DFT-HSE06 gives GaAl4P4As (010) (Cm) (3.9 Å film) an IP of 6.38 eV.
DFT-PBEsol gives Pd2InGa (P4/mmm) a density of states within about 0.2 eV of the Fermi energy of 0.383 states/eV per atom, an average vF of 7.810 10⁵ m/s, a G_Hill of 36.89 GPa, an aggregate Young's modulus Y (VRH) of 101.9 GPa, a stiffness matrix element C11 of 177.8 GPa and a stiffness matrix element C12 of 131.1 GPa.
DFT-r2SCAN gives substitutional ruthenium on the niobium site in orthorhombic potassium niobate (1 in 8) a unit-cell parameter a of 3.962 Å, a b-axis length of 5.683 Å, a lattice parameter c of 5.701 Å, a mean distance between the dopant and its 6 nearest neighbours of 1.978 Å and a ΔV/V (per-atom volumes) of -1.365 %.
DFT-PBEsol gives substitutional indium on the aluminum site (11-fold site) in Ba7Al13 (P-3m1) (1 in 26) a substitutional energy of -0.23 eV.